Calculated properties

Calculations on BaSrCaRuO6 in I-4 with hybrid DFT (HSE06) (remark: doubtful: the cell and its end members may not have kept one structure) yield an energy of mixing ΔE_mix (reference states: Ba2CaRuO6 and Sr2CaRuO6, both in space group I4/m) of 8.035 meV per atom.